First-principles data

Cs$_{6}$HBr$_{2}$Cl$_{3}$ in C2/m, no. 12; r2SCAN+rVV10; formation energy relative to the convex hull 49 meV atom⁻¹; cohesion energy 3.02 eV per atom; density ρ 3.49 g/cm3
Mn$_{5}$As in C2/m, no. 12; r²SCAN; Mn 3d partial density of states at the Fermi level per eV per Mn atom 0.56; As 4s partial density of states at the Fermi level per eV per As atom 0.009; As 4p partial density of states at the Fermi level per eV per As atom 0.12
La$_{3}$Rh$_{2}$PtIn$_{3}$ in P$\bar{6}$2m, no. 189; r²SCAN; shortest Pt–In distance 2.82 Å; shortest Rh–In distance 2.93 Å; shortest La–Rh distance 3.11 Å
Nb7Rh in R-3m; r²SCAN; D(E$_{F}$) 0.74 per eV per atom
LiYGa$_{4}$ in P$\bar{6}$m2, no. 187; r²SCAN; shear modulus μ 55.1 GPa; Young's modulus (Y) 130 GPa; Poisson's ratio 0.18; density ρ 5.63 g/cm3; incompressibility K 67.5 GPa; universal anisotropy 0.06
La6CoNiSn2 in I4/mmm; r²SCAN; D(E$_{F}$) 0.49 per eV per atom
Mg2Rh4In2B in I4/mmm; r²SCAN; mean Bader atomic volume of magnesium 5.3 Å^3; mean Bader atomic volume of rhodium 20.3 Å^3; mean Bader atomic volume of indium 17.8 Å^3; mean Bader atomic volume of boron 8.5 Å^3
C$_{10}$H$_{10}$Cl$_{4}$MnN$_{2}$ in C2/c, no. 15; r2SCAN+rVV10; rate of change of the band gap with pressure -9.5 meV/GPa; calculated volumetric deformation potential of the energy gap 0.24 eV; calculated a$_{V}$ (lowest direct gap) 0.17 eV; d ln μ/d ln V of the magnetic moment μ 0.03; incompressibility K 24.9 GPa
Gd$_{6}$C$_{3}$Cl$_{5}$ in C2/m, no. 12; r²SCAN; C$_{abs}$/V of a small sphere in water (400–700 nm) 11 μm²/μm³; C$_{abs}$/V of a small sphere in water (700–1350 nm) 6.4 μm²/μm³
HfAgB in P$\bar{3}$m1, no. 164; r²SCAN; 5d orbital population per Hf atom (occupied states) 3.0; mean energy of the filled hafnium 5d states measured from the Fermi level -2.73 eV; 4d orbital population per Ag atom (occupied states) 9.8; mean energy of the filled silver 4d states measured from the Fermi level -4.88 eV; 2p orbital population per B atom (occupied states) 2.5; mean energy of the filled boron 2p states measured from the Fermi level -4.99 eV
Na2UBr6 in No. 164; r2SCAN+U; 6d orbital population per U atom (occupied states) 2.2; 5f orbital population per U atom (occupied states) 2.8; VBM-referenced center of mass of the occupied U 5f partial DOS -0.66 eV; 4p orbital population per Br atom (occupied states) 5.4; VBM-referenced center of mass of the occupied Br 4p partial DOS -1.70 eV
BaAg$_{2}$GeTe$_{3}$Se in P1, no. 1; r2SCAN+rVV10; single-crystal elastic constant C11 44.1 GPa; single-crystal elastic constant C12 26.5 GPa; single-crystal elastic constant C13 22.0 GPa; single-crystal elastic constant C22 46.9 GPa; single-crystal elastic constant C23 23.9 GPa; single-crystal elastic constant C33 58.5 GPa
C$_{13}$H$_{14}$BN$_{3}$O in P1, no. 1; r2SCAN+rVV10; 2p orbital population per O atom (occupied states) 4.6; VBM-referenced center of mass of the occupied O 2p partial DOS -2.80 eV; 2p orbital population per N atom (occupied states) 3.5; VBM-referenced center of mass of the occupied N 2p partial DOS -2.93 eV
RbNpSn$_{2}$Br$_{8}$ in P2/m, no. 10; r2SCAN+rVV10 shifted to the HSE06 gap; lowest photon energy with direct absorption coefficient α$_{dir}$ ≥ 1 μm⁻¹ 2.93 eV; calculated onset energy in excess of the band gap E$_{g}$ 0.23 eV; lowest photon energy with direct absorption coefficient α$_{dir}$ ≥ 10 μm⁻¹ 4.41 eV; α$_{direct}$ at λ = 589 nm 0.00 per μm; ideal solar conversion efficiency of a 0.5 micron thick PV cell without phonon-assisted absorption 5.0 %
Y$_{3}$PtSe$_{2}$ in Fddd, no. 70; r²SCAN; resistivity–mean free path product along the worst axis 47.9 ×10⁻¹⁶ Ω m²
AgCuMgF6 in No. 163; r²SCAN; bulk-to-shear modulus ratio 3.31; longitudinal wave velocity 4.56 km/s; shear-wave speed c$_{s}$ 2.12 km/s; Debye velocity 2.38 km/s; Debye characteristic temperature 304 K; theoretical minimum κ$_{L}$ 0.90 W/m-K